Q: What does DFT-r2SCAN give for Ta5Zr3Si8 (space group Pm)?
A: The volume per atom is 16.0 Å³ per atom.

Q: What does DFT-PBEsol give for TbCuAs2 (space group P4/nmm) (+0.75% biaxial strain in the (001) plane)?
A: The net spin moment is 1.51 Bohr magnetons per atom.

Task: estimate the revTPSS result for BeHgP (space group P6_3/mmc).
Answer: ΔE_f 0.08 eV atom⁻¹

Q: What does DFT-PBEsol give for NpAu2Si2 (space group I4/mmm)?
A: The DOS within ~0.2 eV of E_F is 1.702 states/eV per atom, the DOS spin polarization near E_F is 85.20 % and the largest on-site spin moment is 3.754 Bohr magnetons.

Task: estimate the HSE06+D3(BJ) result for C10H8Cl2AgI2N2 (space group P-1) (-3.6% biaxial strain in the (001) plane, other dimensions held).
Answer: DOS within ~0.4 eV of E_F 0.099 states/eV per atom, E(ε) − E(0) 4.103 meV/atom and direction-averaged in-plane stress σ_ip (positive for tension) -1.563 GPa

Task: estimate the G0W0+BSE result for tin(IV) hydride (space group C2/c).
Answer: binding energy of the lowest zero-momentum exciton 1.014 eV, spectral position of the lowest-energy bright exciton 6.998 eV and refractive index n at 589 nm with electron-hole interaction 1.759

Task: estimate the DFT-HSE06 result for Pb2Pd6Sc (space group P-62m).
Answer: calculated VBM–CBM gap 0.00 eV

Task: estimate the r²SCAN+D3(BJ) result for Sn3TaS2Se6 (space group P3m1) (at p = 1.5 GPa).
Answer: ΔV/V_0 -4.224 %

Task: estimate the DFT-HSE06 result for MgMnNb6 (space group Pm-3) (uniaxial ε_[111] = -2.4%, ε_⊥ = 0).
Answer: DOS within ~0.2 eV of E_F 0.415 states/eV per atom, E(ε) − E(0) 4.880 meV/atom and applied uniaxial stress (σ > 0 for tension) -3.966 GPa

Task: estimate the DFT-PBEsol result for Mg2STe (space group R3m).
Answer: direction-averaged hole mass m_h (harmonic mean) 0.494 m0

Task: estimate the BEEF-vdW result for lead monoselenide (space group P6_3mc) (remark: doubtful: it relaxed to a cell whose proportions differ from the given one's by over 8%).
Answer: Hill shear modulus 6.65 GPa, E_VRH 16.93 GPa, elastic stiffness c11 39.36 GPa, elastic stiffness c12 14.18 GPa and elastic stiffness c13 6.21 GPa
Experiment gives PbSe (Fm-3m) a shear modulus of 25.4 GPa and a Young's modulus of 64.3 GPa (polycrystal, resonant ultrasound spectroscopy).

Task: estimate the DFT-HSE06 result for bismuth monotelluride (space group Fm-3m) ((001) biaxial strain, ε = -1.5%).
Answer: DOS within ~0.2 eV of E_F 0.712 states/eV per atom and ⟨v_F⟩ 12.89 10⁵ m/s

Q: What does optB88-vdW give for Pd2InPb3 (space group Fmm2) (remark: doubtful: it includes the strain energy of another functional's geometry)?
A: The ΔE_f is -0.22 eV atom⁻¹.

Q: What does SevenNet-l3i5 (machine-learned potential) give for Zr2Sc2O7 (space group Fd-3m)?
A: The lowest optical-branch frequency at the BZ center (negative for an imaginary mode) is -170.1 1/cm.

Task: estimate the MACE-MPA-0 (machine-learned potential) result for AgPt2La2 (space group Cmmm).
Answer: bulk modulus 68 GPa

Task: estimate the DFT-PBEsol result for uranium monoantimonide (space group Fm-3m).
Answer: cell parameter a 6.092 Å, density 10.57 g/cm^3 and avg. NN distance r_NN 3.046 Å
As measured, USb (Fm-3m) has a = 6.19 Å (NaCl type, x-ray diffraction) and a density of 9.98 g/cm³ (NaCl type).